Crystal, Functional, E_bind [meV Å⁻²], van der Waals gap [Å], Interface dipole [eV]
vertical WSeTe/PtSSe heterostructure of monolayers, r2SCAN+rVV10, 16.1, 3.70, -0.153